Relaxed structures from a DFT study of Pt on Mo's site in free-standing monolayer 2H-MoS2

They can include metastable forms and reference structures, such as a clean host or a free molecule. Learned potentials proposed many of the starting structures, and made any amorphous part.

A slab (Mo35PtS72), relaxed in rev-vdW-DF2:
108
Lattice="19.0201 0 0 -9.5101 16.4719 0 0 0 19" pbc="T T F"
S 7.744 15.452 7.75
S 9.499 1.83 7.947
S 12.662 1.833 7.915
S 15.858 1.87 7.903
S 11.091 4.578 7.935
S 14.263 4.586 7.933
S -3.169 7.325 7.946
S 6.334 7.311 7.947
S 9.51 7.315 7.935
S 12.681 7.321 7.934
S 4.735 10.047 7.927
S 7.918 10.048 7.915
S -4.751 10.065 7.946
S 1.571 10.056 7.945
S 11.103 10.059 7.932
S -0.015 12.804 7.945
S 3.134 12.791 7.91
S 6.287 12.75 7.869
S 9.548 12.797 7.903
S 1.559 15.55 7.927
S 4.676 15.541 7.87
S 6.332 1.833 7.985
S -1.572 4.601 7.964
S 1.597 4.592 7.995
S 4.753 4.567 7.985
S 7.92 4.572 7.956
S 0 7.323 7.966
S 3.167 7.319 7.962
S -1.59 10.064 7.951
S -6.312 12.81 7.963
S -3.168 12.811 7.966
S -4.735 15.559 7.994
S -1.588 15.555 7.962
S 3.164 1.827 8.056
S -0.002 1.855 8.083
S -7.906 15.543 8.083
Mo 4.731 13.712 9.448
Mo 7.89 13.709 9.373
Mo 6.308 16.45 9.373
Mo 7.933 2.748 9.531
Mo 11.094 2.746 9.501
Mo 14.249 2.739 9.482
Mo 17.376 2.802 9.546
Mo -3.176 5.5 9.516
Mo 6.346 5.496 9.531
Mo 9.513 5.492 9.509
Mo 12.678 5.493 9.502
Mo -1.591 8.24 9.524
Mo 1.584 8.244 9.529
Mo 4.755 8.24 9.516
Mo 7.925 8.235 9.501
Mo 11.096 8.233 9.502
Mo 14.261 8.234 9.51
Mo -6.336 10.971 9.516
Mo -3.169 10.974 9.524
Mo -0.005 10.979 9.517
Mo 3.161 10.978 9.499
Mo 6.326 10.964 9.48
Mo 9.497 10.97 9.481
Mo 11.114 13.647 9.546
Mo -1.579 13.722 9.529
Mo 1.578 13.72 9.499
Mo 0.004 16.47 9.516
Mo 3.148 16.468 9.48
Mo 6.366 -0.001 9.553
Mo 1.588 2.839 9.621
Mo 4.774 2.756 9.575
Mo 0.004 5.513 9.552
Mo 3.182 5.514 9.553
Mo -4.734 13.719 9.552
Mo -6.257 16.427 9.621
Pt 0.506 0.293 9.779
S 8.022 15.612 10.826
S 15.824 1.785 11.033
S 6.343 12.829 11.005
S 9.457 12.811 11.033
S 4.772 15.55 11.005
S 6.373 1.836 11.121
S 9.529 1.83 11.085
S 12.678 1.82 11.059
S -1.613 4.615 11.114
S 4.777 4.601 11.121
S 7.941 4.585 11.092
S 11.099 4.575 11.072
S 14.252 4.56 11.066
S -3.183 7.325 11.086
S -0.007 7.349 11.105
S 6.349 7.337 11.085
S 9.512 7.325 11.072
S 12.674 7.317 11.074
S 3.18 7.355 11.104
S -4.758 10.052 11.086
S -1.585 10.066 11.092
S 1.587 10.079 11.086
S 4.755 10.08 11.071
S 7.916 10.069 11.058
S 11.075 10.062 11.066
S -6.32 12.768 11.114
S -3.149 12.791 11.105
S 0.012 12.807 11.085
S 3.178 12.816 11.055
S -1.551 15.549 11.103
S 1.597 15.549 11.071
S 3.209 1.853 11.162
S -0.022 2.036 11.25
S 1.604 4.667 11.155
S -7.759 15.435 11.249
S -4.667 15.528 11.155
